DFT results

interface of InAsP (P fraction 0.6875) with InAsP (P fraction 0.1875) on InP(001)
functional: HSE06 with spin–orbit coupling
conduction band offset Ec(second layer) − Ec(first layer): -0.233 eV
valence band offset Ev(first layer) − Ev(second layer): -0.276 eV
calculated band gap of the first layer: 1.020 eV
calculated band gap of the second layer: 0.511 eV

interface of AlAsP (P fraction 0.875) with AlGaP (Al fraction 0.5) on Al₀.₅Ga₀.₅P(001)
functional: HSE06 with spin–orbit coupling
conduction band offset Ec(second layer) − Ec(first layer): 0.312 eV
valence band offset Ev(first layer) − Ev(second layer): -0.179 eV
calculated band gap of the first layer: 2.100 eV
calculated band gap of the second layer: 2.233 eV

interface of InGaN (In fraction 0.0625) with AlN on GaN(0001)
functional: HSE06 with spin–orbit coupling
conduction band offset Ec(second layer) − Ec(first layer): 1.544 eV
calculated band gap of the first layer: 2.962 eV
calculated band gap of the second layer: 5.080 eV

interface of KTaO₃ with AgTaO₃ on SrTiO₃(001)
functional: a dielectric-dependent hybrid with spin–orbit coupling
remark: this method failed a lab check: barrier for electrons
conduction band offset Ec(second layer) − Ec(first layer): 0.197 eV

interface of InP with AlAsSb (Sb fraction 0.375) on InP(001)
functional: HSE06 with spin–orbit coupling
conduction band offset Ec(second layer) − Ec(first layer): 0.530 eV
valence band offset Ev(first layer) − Ev(second layer): -0.392 eV
calculated band gap of the first layer: 1.384 eV
calculated band gap of the second layer: 1.523 eV

In0.0625Al0.625Ga0.3125Sb/Al0.375Ga0.625Sb on InAs(001)
functional: HSE06 with spin–orbit coupling
conduction band offset Ec(second layer) − Ec(first layer): -0.086 eV
valence band offset Ev(first layer) − Ev(second layer): -0.088 eV
calculated band gap of the first layer: 1.238 eV
calculated band gap of the second layer: 1.064 eV

interface of LaAl₀.₂₅Lu₀.₇₅O₃ with Ba₀.₅Sr₀.₅HfO₃ on Ba₀.₅Sr₀.₅HfO₃(001)
functional: a dielectric-dependent hybrid with spin–orbit coupling
remark: this method failed a lab check: barrier for electrons
conduction band offset Ec(second layer) − Ec(first layer): -1.155 eV

interface of InAlN (In fraction 0.3125) with InAlN (In fraction 0.125) on GaN(0001)
functional: HSE06 with spin–orbit coupling
conduction band offset Ec(second layer) − Ec(first layer): 0.887 eV
calculated band gap of the first layer: 2.908 eV
calculated band gap of the second layer: 4.338 eV

interface of Al₀.₂₅Ga₀.₇₅As₀.₆₂₅Sb₀.₃₇₅ with Al₀.₈₁₂₅Ga₀.₁₈₇₅As₀.₆₂₅Sb₀.₃₇₅ on Al₀.₅Ga₀.₅As(110)
functional: HSE06 with spin–orbit coupling
conduction band offset Ec(second layer) − Ec(first layer): -0.223 eV
valence band offset Ev(first layer) − Ev(second layer): 0.220 eV
calculated band gap of the first layer: 0.981 eV
calculated band gap of the second layer: 0.978 eV

interface of Ba₀.₅Ca₀.₅Hf₀.₂₅Ti₀.₇₅O₃ with LaScO₃ on K₀.₅Na₀.₅TaO₃(001)
functional: a dielectric-dependent hybrid with spin–orbit coupling
remark: this method failed a lab check: barrier for electrons
conduction band offset Ec(second layer) − Ec(first layer): 2.624 eV

AlAs0.9375P0.0625/In0.625Ga0.375P on GaAs(001)
functional: HSE06 with spin–orbit coupling
conduction band offset Ec(second layer) − Ec(first layer): -0.096 eV
valence band offset Ev(first layer) − Ev(second layer): -0.146 eV
calculated band gap of the first layer: 1.987 eV
calculated band gap of the second layer: 1.745 eV

Si0.3125Ge0.6875/Ge on Si(001)
functional: HSE06 with spin–orbit coupling
conduction band offset Ec(second layer) − Ec(first layer): 0.145 eV
valence band offset Ev(first layer) − Ev(second layer): -0.341 eV
calculated band gap of the first layer: 0.651 eV
calculated band gap of the second layer: 0.455 eV

Al0.4375Ga0.5625As0.6875P0.3125/Ge on GaAs(110)
functional: HSE06 with spin–orbit coupling
remark: this method failed a lab check: barrier for electrons
conduction band offset Ec(second layer) − Ec(first layer): -0.265 eV

Zn0.875Mg0.125Se/ZnSe on GaAs(110)
functional: HSE06 with spin–orbit coupling
conduction band offset Ec(second layer) − Ec(first layer): -0.030 eV
valence band offset Ev(first layer) − Ev(second layer): -0.077 eV
calculated band gap of the first layer: 2.425 eV
calculated band gap of the second layer: 2.318 eV

interface of AlAsSb (Sb fraction 0.1875) with Al₀.₃₁₂₅Ga₀.₆₈₇₅As₀.₈₁₂₅Sb₀.₁₈₇₅ on InP(001)
functional: HSE06 with spin–orbit coupling
conduction band offset Ec(second layer) − Ec(first layer): -0.055 eV
valence band offset Ev(first layer) − Ev(second layer): -0.361 eV
calculated band gap of the first layer: 1.491 eV
calculated band gap of the second layer: 1.075 eV

interface of AlGaN (Al fraction 0.8125) with AlN on AlN(0001)
functional: HSE06 with spin–orbit coupling
conduction band offset Ec(second layer) − Ec(first layer): 0.368 eV
calculated band gap of the first layer: 5.180 eV
calculated band gap of the second layer: 5.636 eV

PbSnO3/La0.5Y0.5ScO3 on La0.5Y0.5ScO3(001)
functional: a dielectric-dependent hybrid with spin–orbit coupling
remark: this method failed a lab check: barrier for electrons
conduction band offset Ec(second layer) − Ec(first layer): 2.752 eV

InP/Cd0.3125Mg0.6875S0.125Se0.875 on InP(110)
functional: HSE06 with spin–orbit coupling
remark: this method failed a lab check: barrier for electrons
conduction band offset Ec(second layer) − Ec(first layer): 0.342 eV

interface of GaAsSb (Sb fraction 0.9375) with InAs on GaSb(001)
functional: HSE06 with spin–orbit coupling
conduction band offset Ec(second layer) − Ec(first layer): -0.788 eV
valence band offset Ev(first layer) − Ev(second layer): 0.550 eV
calculated band gap of the first layer: 0.500 eV
calculated band gap of the second layer: 0.263 eV

interface of AlPSb (Sb fraction 0.0625) with GaAsP (P fraction 0.875) on GaAs₀.₁₂₅P₀.₈₇₅(001)
functional: HSE06 with spin–orbit coupling
conduction band offset Ec(second layer) − Ec(first layer): 0.631 eV
valence band offset Ev(first layer) − Ev(second layer): -0.283 eV
calculated band gap of the first layer: 1.801 eV
calculated band gap of the second layer: 2.149 eV

LaAl0.75Y0.25O3/SrSnO3 on LaGa0.5In0.5O3(001)
functional: a dielectric-dependent hybrid with spin–orbit coupling
remark: this method failed a lab check: barrier for electrons
conduction band offset Ec(second layer) − Ec(first layer): -2.602 eV

interface of InGaAs (In fraction 0.125) with GaAsSb (Sb fraction 0.125) on GaAs(001)
functional: HSE06 with spin–orbit coupling
conduction band offset Ec(second layer) − Ec(first layer): 0.115 eV
valence band offset Ev(first layer) − Ev(second layer): -0.148 eV
calculated band gap of the first layer: 1.089 eV
calculated band gap of the second layer: 1.057 eV

interface of β-(Al₀.₁₂₅Ga₀.₈₇₅)₂O₃ with β-(Al₀.₇₅In₀.₂₅)₂O₃ on β-AlGaO₃(001)
functional: a dielectric-dependent hybrid with spin–orbit coupling
conduction band offset Ec(second layer) − Ec(first layer): 0.509 eV
calculated band gap of the first layer: 5.453 eV
calculated band gap of the second layer: 6.143 eV

interface of Al₀.₀₆₂₅Ga₀.₉₃₇₅As₀.₄₃₇₅P₀.₅₆₂₅ with GaAs on GaAs(001)
functional: HSE06 with spin–orbit coupling
conduction band offset Ec(second layer) − Ec(first layer): -0.228 eV
valence band offset Ev(first layer) − Ev(second layer): -0.195 eV
calculated band gap of the first layer: 1.727 eV
calculated band gap of the second layer: 1.304 eV